First-principles data

| crystal | space group | case | method | result |
|---|---|---|---|---|
| ZnMn3C | Pm-3m, cubic | +2.4% (110) biaxial strain | MACE-MPA-0 (machine-learned potential) | strain energy per atom 11.69 meV/atom; mean in-plane stress σ_∥ (positive = tensile) 6.552 GPa |
| Pd2Ti | I4/mmm, tetragonal | +3% uniaxial deformation along [100], cell otherwise fixed | PET-OMAD-S (machine-learned potential) | strain energy per atom 7.069 meV/atom; uniaxial stress σ (positive in tension) 4.999 GPa |
| In2AgPSe2 | I-4m2, tetragonal | -0.5% (001) biaxial strain | DFT (r2SCAN) | strain energy per atom 0.255 meV/atom; mean in-plane stress σ_∥ (positive = tensile) -0.300 GPa |
| CaF2 | Fm-3m | +0.75% uniaxial strain along [110] | PET-OMat-S (machine-learned potential) | strain energy per atom 0.223 meV/atom; uniaxial stress σ (positive in tension) 0.676 GPa |
| Ge3Si | R3m | -1% biaxial strain in the (0001) plane | MACE-MPA-0 (machine-learned potential) | strain energy per atom 2.443 meV/atom; mean in-plane stress σ_∥ (positive = tensile) -1.773 GPa |
| epsilon-Ti2N | P42/mnm | -2% biaxial strain in the (110) plane | GFN1-xTB (tight binding) | strain energy per atom 5.936 meV/atom; mean in-plane stress σ_∥ (positive = tensile) -3.900 GPa |
| AlGaB2P4 | Amm2, orthorhombic | (001) biaxial strain, ε_∥ = -3%, ε_⊥ = 0 | DFT-PBEsol | strain energy per atom 24.71 meV/atom; mean in-plane stress σ_∥ (positive = tensile) -8.929 GPa |
| Mn2Ge | P6_3/mmc, hexagonal | applied [0001]–[11-20] shear of +3% | MACE-MPA-0 (machine-learned potential) | strain energy per atom 1.373 meV/atom; shear stress τ 1.123 GPa |
| rock-salt calcium telluride | - | -3.6% (001) biaxial strain | DFT-PBEsol | strain energy per atom 30.51 meV/atom; mean in-plane stress σ_∥ (positive = tensile) -4.721 GPa |
| As4Se3Te3 | Cm | -2% biaxial strain in the (100) plane | PET-OMAD-S+D3(BJ) (machine-learned potential) | strain energy per atom 4.873 meV/atom; mean in-plane stress σ_∥ (positive = tensile) -1.653 GPa |
| In3BN3P | P3m1, trigonal | +1% (11-20) biaxial strain | AM05 | strain energy per atom 2.341 meV/atom; mean in-plane stress σ_∥ (positive = tensile) 2.712 GPa |
| h-boron nitride | - | applied [0001]–[1-100] shear of +4.5% | r²SCAN+rVV10 | strain energy per atom 0.333 meV/atom; shear stress τ 0.271 GPa |